{"formula": "Sc₈CoGa₃", "sg": "P6₃mc, #186", "xc": "DFT (r2SCAN)", "computed bandgap energy [eV]": 0.00}
{"formula": "Cu₂MnSiTe₄", "sg": "I-42m, #121", "xc": "hybrid DFT (HSE06)", "computed direct band gap [eV]": 1.52, "computed band gap including spin-orbit coupling [eV]": 1.34}
{"formula": "Ba5GaBr5", "sg": "C2/m", "xc": "r²SCAN+rVV10", "optical dielectric constant (real part, 633 nm)": 2.0, "imaginary part of the dielectric constant at a wavelength of 633 nm": 3.7}
{"formula": "La₃Ir₂Ge₃", "sg": "Cmcm, #63", "xc": "DFT (r2SCAN)", "average imaginary part of the interband relative permittivity (800–2500 nm)": 31}
{"formula": "Tb₄PtGa₁₂", "sg": "Im-3m, #229", "xc": "DFT (r2SCAN)", "reflectance at 450 nm [%]": 62, "reflectance at 550 nm [%]": 60, "reflectance at 633 nm [%]": 61, "reflectance at 650 nm [%]": 61}
{"formula": "GeVI₄", "sg": "C2/m, #12", "xc": "r²SCAN+U+rVV10", "local magnetic moment on V [μ_B]": 2.70}
{"formula": "yavapaiite-type BaGe(PO₄)₂", "xc": "DFT (r2SCAN)", "barium electric field gradient (V_zz) [×10²¹ V/m²]": -11.6, "EFG asymmetry parameter η at the Ba site": 0.23, "magnitude of the Ba quadrupole coupling constant [MHz]": 66.2, "highest ν_NQR(Ba) [MHz]": 33.4, "germanium electric field gradient (V_zz) [×10²¹ V/m²]": -2.63, "EFG asymmetry parameter η at the Ge site": 0.55}
{"formula": "ScMnGa", "sg": "Imma, #74", "xc": "DFT (r2SCAN)", "Ga 4p orbital occupancy per atom": 2.8, "centroid of the occupied Ga 4p PDOS (E_F = 0) [eV]": -2.87}